According to ωB97M-V//ωB97X-D3(BJ), the gas-phase dissociation ScCl2(NEtMe) → ScCl(NEtMe) + Cl (remark: not checked against measurements) has a 0 K bond dissociation energy of 5.32 eV.

According to CCSD(T)//ωB97X-D3(BJ), O atom loss from gaseous WO2S to form WOS (remark: not checked against measurements; a ground state's spin is unsure) has a 0 K bond dissociation energy of 6.42 eV.

At the r2SCAN-D4//ωB97X-D3(BJ) level, the gas-phase dissociation Hf(MeCp)(NMe2)2 → Hf(MeCp)(NMe2) + NMe2 (remark: not checked against measurements; a ground state's spin is unsure) shows a 0 K bond dissociation energy of 3.90 eV.

At the PBE0-D3(BJ)//ωB97X-D3(BJ) level, the gas-phase dissociation SiF3(OSiMe3) → SiF2(OSiMe3) + F (remark: not checked against measurements) shows a 0 K bond dissociation energy of 6.79 eV.

At the r2SCAN-D4//ωB97X-D3(BJ) level, the gas-phase dissociation Si(tBu)Cl2 → SiCl2 + tBu (remark: not checked against measurements) shows a 0 K bond dissociation energy of 1.70 eV.

At the r2SCAN-D4//ωB97X-D3(BJ) level, the gas-phase dissociation BCl2(acac) → BCl2 + acac (acac: acetylacetonato) (remark: not checked against measurements) shows a 0 K bond dissociation energy of 5.49 eV.

At the B2GP-PLYP-D3(BJ)//ωB97X-D3(BJ) level, H atom loss from gaseous RuH2Cl to form RuHCl (remark: not checked against measurements; a species has a lower, rearranged form; a ground state's spin is unsure) shows a 0 K bond dissociation energy of 2.49 eV.

According to ωB97M-V//ωB97X-D3(BJ), I atom loss from gaseous FeI2 to form FeI (remark: not checked against measurements; a ground state's spin is unsure) has a 0 K bond dissociation energy of 3.42 eV.